First-principles data

compound & case & functional & remark & result \\
\hline
OH-covered Cu2O(100) (5.6 bridging OH per nm²), a model for native Cu oxide & reaction [C5H7O2]* + MoCl5 → Cl* + [C5H7O2]MoCl4* at a full inhibitor layer of acetylacetone (enol) (bound by Hacac + OH* → C5H7O2* + H2O; 2.8 per nm²), less one molecule per cell,, 1.43 nm² cell & r2SCAN+rVV10 & not checked against measurements; its electronic state is in doubt; other bonds change too & ΔE_rxn (separated reactants → adsorbed products) -1.35 eV \\
the reaction Ru(Me-amd)2(CO)2* + O* → Ru(Me-amd)(CO)2* + CH3NC(CH3)(O)NCH3* on Ru(10-15) & Me-amd: N,N'-dimethylacetamidinate & optB88-vdW//rev-vdW-DF2 & this method puts whole depositions too far uphill & reaction energy with each species adsorbed separately -0.12 eV \\
amorphous TiO2 with 4.1 OH/nm² & reaction O-H* + MoCl5 → O-MoCl4* + HCl at a full inhibitor layer of 3-hexyne (bound by hexyne + H* → C6H11*; 2.7 per nm²), less one molecule per cell,, 1.46 nm² cell & rev-vdW-DF2//r2SCAN+rVV10 & not checked against measurements; one patch of a glass that a learned potential made; the separated products may be too high & reaction energy between isolated reactants and isolated products -0.35 eV \\
scission of surface-bound CH2OH into surface-bound CH2 and OH on the N/Ti termination of TiN(100) & - & rev-vdW-DF2 & not checked against measurements & reaction energy with each species adsorbed separately -0.23 eV \\
amorphous Si3N4 with 4.3 NH2 and 4.3 NH per nm² & reaction N-H* + MoCl5 → N-MoCl4* + HCl at a full inhibitor layer of acetic acid (bound by AcOH + NH2* → C2H3O2* + NH3; 4.3 per nm²), 1.16 nm² cell & rev-vdW-DF2//r2SCAN+rVV10 & not checked against measurements; its edge-sharing tetrahedra may be unusually reactive; one patch of a glass that a learned potential made; the slab has a lower form & reaction energy between isolated reactants and isolated products -0.06 eV \\
the reaction TiBr4* → TiBr3* + Br* on Al-terminated Al3Ti(110) & - & rev-vdW-DF2 & this method puts whole depositions too far uphill; the program warned about an electronic state & reaction energy with each species adsorbed separately 0.18 eV \\
Si(100)-(2×1), with one F on each dimer atom & etch step (*Si)CF3 → *SiF + CF2(g) (CF2 leaving; once the site has reacted with 2 F2; C in place of the reacting Si atom), 1.18 nm² cell & RPBE//r2SCAN+rVV10 & not checked against measurements; may include the relief of strain in an etched pit; other bonds change too & reaction energy (to the adsorbed products, before desorption) 0.56 eV \\
decomposition of surface-bound RhCl3 to surface-bound RhCl2 and chlorine adatom on Rh(111) & - & rev-vdW-DF2 & this method puts whole depositions too far uphill & reaction energy with each species adsorbed separately -0.32 eV \\
amorphous Ta2O5 with 4.7 OH/nm² & reaction Ru(tmm)(CO)3 → Ru(tmm)(CO)2* + CO (Ru(tmm)(CO)3 = tricarbonyl(trimethylenemethane)ruthenium) at a full inhibitor layer of trimethoxy(propyl)silane (bound by Si(nPr)(OMe)3 + H* → SiC5H13O2* + CH4O; 1.6 per nm²), less one molecule per cell,, 1.27 nm² cell & HSE06-D3(BJ)//r2SCAN+rVV10 & not checked against measurements; one patch of a glass that a learned potential made; the slab has a lower form & ΔE_rxn (separated reactants → adsorbed products) 0.44 eV; reaction energy between isolated reactants and isolated products 0.67 eV \\
clean Cu(111) surface & reaction TiBr4 → TiBr3* + Br*, 0.88 nm² cell & RPBE//r2SCAN+rVV10 & not checked against measurements & ΔE_rxn (separated reactants → adsorbed products) 0.39 eV \\
reaction star-C4* → CCC* + C* on Ni/Si-terminated NiSi(111) & star-C4: three bare carbon atoms around a fourth & optB88-vdW//rev-vdW-DF2 & not checked against measurements; the surface itself rearranges & reaction energy with each species adsorbed separately -0.86 eV \\
reaction CH2N(a) → CH2(a) + N(a) on RhSi(011) in the MnP structure with Si termination (axes b < a < c) & - & RPBE//rev-vdW-DF2 & not checked against measurements & reaction energy with each species adsorbed separately 1.13 eV \\
surface dissociation step CH3C(CH)CH3* + * → CH3C(C)CH3* + H* on Al/Co-terminated CoAl(110) & - & optB88-vdW//rev-vdW-DF2 & not checked against measurements & reaction energy with each species adsorbed separately -0.60 eV \\
surface dissociation step AlHI* + * → AlI* + H* on Al/Sc-terminated Al3Sc(111) & - & RPBE//rev-vdW-DF2 & this method puts whole depositions too far uphill & reaction energy with each species adsorbed separately -0.24 eV \\
surface reaction Ni(CH2CHCH2)2* → Ni(CH2CHCH2)(CH2CCH2)* + H* on the Ni-terminated δ-Ni2Si(100) surface (axes b < a < c) & - & rev-vdW-DF2 & this method puts whole depositions too far uphill & reaction energy with each species adsorbed separately 0.21 eV \\
clean W(110) surface & reaction [S]* + Hf(NMe2)4 → NMe2* + [S]Hf(NMe2)3* (Hf(NMe2)4 = tetrakis(dimethylamido)hafnium) at a full inhibitor layer of butanethiol (bound by BuSH → C4H9* + S* + ½ H2; 2.7 per nm²), 1.48 nm² cell & rev-vdW-DF2//r2SCAN+rVV10 & not checked against measurements & ΔE_rxn (separated reactants → adsorbed products) 0.19 eV \\
the reaction SiBrI2* → SiI2* + Br* on Si-terminated NbSi2(10-12) & - & optB88-vdW//rev-vdW-DF2 & not checked against measurements; the surface itself rearranges & reaction energy with each species adsorbed separately -0.39 eV \\
the reaction AlI2* + CuCl* → AlClI2* + Cu* on Al-terminated θ-CuAl2(001) & - & RPBE//rev-vdW-DF2 & this method puts whole depositions too far uphill; the surface itself rearranges & reaction energy with each species adsorbed separately 0.02 eV \\
the reaction Ta(NH)Br3* → TaBr3* + NH* on N-terminated ε-TaN(10-11) & - & rev-vdW-DF2 & this method puts whole depositions too far uphill & reaction energy with each species adsorbed separately -0.19 eV \\
the reaction NH3* + O* → NH2* + OH* on Si-terminated PtSi(011) (axes b < a < c) & - & rev-vdW-DF2 & not checked against measurements; the surface itself rearranges & reaction energy with each species adsorbed separately -1.02 eV \\
hydrogenated amorphous SiC with 42 atomic percent hydrogen (simulated as Si40C44H60) & reaction Si-H + HCl → Si-Cl + H2 of one molecule with one Si-H bond, at one 1.51 Å bond picked as typical, with the attacked Si bonded to 1 H and 3 C, and the leaving H to 1 Si & PBE0-D3(BJ) on r2SCAN+rVV10 geometries & the same calculation in r2SCAN+rVV10 missed its lab check on reaction energies; the glass is a bond-switching model & reaction energy ΔE (from the isolated molecule and bare glass, byproduct released as gas, negative if favorable) -0.28 eV \\
amorphous HfO2 with 6.7 OH/nm² & reaction C6H11* + H2 → C6H12 + H* at a full inhibitor layer of 3-hexyne (bound by hexyne + H* → C6H11*; 2.5 per nm²), 1.19 nm² cell & r2SCAN+rVV10 & this method missed its lab check on layers' densities and losses; one patch of a glass that a learned potential made & reaction energy between isolated reactants and isolated products -0.26 eV \\
amorphous SiO2 with 4.1 OH/nm² & reaction O-H* + Ru(tmm)(CO)3 → O-Ru(CO)3(tmm·H)* (Ru(tmm)(CO)3 = tricarbonyl(trimethylenemethane)ruthenium) at a full inhibitor layer of (tert-butyl)(dimethylamino)dimethylsilane (bound by SiMe2(tBu)(NMe2) + H* → SiC6H15* + C2H7N; 2.1 per nm²), 1.45 nm² cell & ωB97M-V//r2SCAN+rVV10 & not checked against measurements; one patch of a glass that a learned potential made; the slab has a lower form & ΔE_rxn (separated reactants → adsorbed products) 0.02 eV \\
the reaction Mo(C2H5)* → Mo* + C2H5* on Mo(110) & - & r2SCAN+rVV10//rev-vdW-DF2 & this method puts whole depositions too far uphill & reaction energy with each species adsorbed separately -0.41 eV \\
the reaction CH3NH* → CH2NH* + H* on Si-terminated TiSi(210) (axes b < c < a) & - & optB88-vdW//rev-vdW-DF2 & not checked against measurements & reaction energy with each species adsorbed separately 0.44 eV \\
dissociation step *CH3NH → *CH3 + *NH on the (111) facet of Ir & - & RPBE//rev-vdW-DF2 & not checked against measurements & reaction energy with each species adsorbed separately -0.23 eV \\
the reaction Ni(iPr-dad)* → Ni* + iPr-dad* on Ni(111) & iPr-dad: 1,4-diisopropyl-1,4-diazabutadiene & rev-vdW-DF2 & this method puts whole depositions too far uphill & reaction energy with each species adsorbed separately 0.39 eV \\
SrTiO3(001) (tetragonal phase, SrO termination, no adsorbates) & etch step SF4(g) → F (on 2 Sr) + F (on 3 Sr and 1 Ti) + SF2 (on 2 O and 2 Sr) (SF4 breaking its S-F bond), 1.21 nm² cell & ωB97M-V//r2SCAN+rVV10 & not checked against measurements & energy of reaction, separated reactants to product -4.74 eV \\
amorphous Al2O3 with 7.2 OH/nm² & reaction FC6H4NH2* → FC6H4NH2 at a full inhibitor layer of FC6H4NH2 (bound by FC6H4NH2 + OH* → C6H5NF* + H2O; 3.6 per nm²), 1.11 nm² cell & rev-vdW-DF2//r2SCAN+rVV10 & r2SCAN+rVV10 missed its lab check on layers' densities and losses; one patch of a glass that a learned potential made; the slab has a lower form & reaction energy with products at infinite separation 1.23 eV \\
organosilicate glass (SiCOH) with CH3/Si = 1/3 (Si30C10O55H30 model) & reaction Si-O + H2 → Si-H + H-O of one molecule with one Si-O bond, at one 1.6 Å bond picked as typical, with the attacked Si bonded to 4 O, and the leaving O to 2 Si at an angle of 164° to the bond & rev-vdW-DF2 on r2SCAN+rVV10 geometries & the same calculation in r2SCAN+rVV10 missed its lab check on reaction energies; the glass is a bond-switching model & reaction energy relative to the gas-phase molecule and the pristine glass (negative = exothermic) 1.23 eV \\
surface decomposition of SiCl4* to SiCl3* + Cl* on the Si termination of tetragonal-phase MoSi2(112) & - & optB88-vdW//rev-vdW-DF2 & not checked against measurements & reaction energy with each species adsorbed separately -1.46 eV \\
reaction Co(EtCp)* → Co(cyclo[C(CHCH3)CHCHCHCH])* + H* on Si-terminated CoSi2(111) & - & RPBE//rev-vdW-DF2 & this method puts whole depositions too far uphill & reaction energy with each species adsorbed separately 0.30 eV \\